DFT results

CrNb₄N₅ (space group I4/mmm), (001) surface, 11.0 Å film by HSE03 (remark: not the ground state) → largest spin moment on one atom 2.576 μB
In₂Si₂O₇ (space group C2/m), (110) surface, 10.4 Å film by HSE06@PBE → calculated smallest direct gap 4.353 eV
bcc Fe (space group Im-3m), (110) surface, 7.9 Å film by RPBE (remark: doubtful: it includes the strain energy of another functional's geometry) → surface energy 2.20 J/m² [lab value: Fe (Im-3m): mean surface energy 2.1 J/m² (generally measured just below the melting point)]
ordered PbZr₀.₅Ti₀.₅O₃ (space group Amm2) by DFT-LDA → mean electron effective mass 0.33 electron masses
ilmenite-type TiCoO₃ by DFT (PBEsol) (remark: doubtful: it includes the strain energy of another functional's geometry) → formation energy -2.15 eV per atom [lab value: formation enthalpy -1207.5 kJ/mol (trigonal, 298 K)]
Ag₂La (space group Fd-3m), neutral antisite Ag on the La sublattice, 24-atom cell by DFT (PBEsol) → density of states within about 0.4 eV of the Fermi level 0.830 states/eV per atom
K₃ClI₂ (space group P-3m1), S atom occupying an I lattice site, 1 in 8 by DFT (r2SCAN) (remark: doubtful) → largest spin moment on one atom 0.797 μB
ordered Hf₀.₆Zr₀.₄N (space group Immm), C atom occupying a N lattice site (site 3 of 3), 20% C by LDA (VWN) → density of states within about 0.4 eV of the Fermi level 0.287 states/eV per atom
BiGaSr₅BaO₂ (space group P4/mmm) by DFT (PBE) → formation energy -1.39 eV per atom
Sc3B5P8 (space group Pm) by DFT (PBEsol) → density of states within about 0.4 eV of the Fermi level 0.271 states/eV per atom
NbP (space group Imm2), Sn atom occupying a P lattice site (site 1 of 2), under -3% of biaxial strain in the (100) plane, 1 in 18 by DFT (PBE) → lattice constant a 3.242 Å, lattice constant b 3.484 Å, lattice constant c 11.09 Å, mean distance from the doped site to its 6 nearest neighbours 2.662 Å, change in volume per atom 1.222 %
AlNb₄C₃ MAX phase by DFT (PBE) → density of states within about 0.4 eV of the Fermi level 0.295 states/eV per atom
ScYO₃ (space group R3) by DFT (PBE) → calculated band gap 4.38 eV [lab value: ScYO3 (amorphous): band gap 6.0 eV (film)]
In2GaSeS3 (space group P3m1) by PET-MAD-S 1.6 (machine-learned potential) (remark: doubtful: it includes the strain energy of another functional's geometry) → formation energy -0.65 eV per atom
Ga8Se5Te3, sheet by DFT (r2SCAN) → hole mass (harmonic mean over directions) 2.242 m_e
Pt2SSeTe2 (space group P3m1), sheet, 3 layers by DFT (PBEsol) → calculated band gap 0.00 eV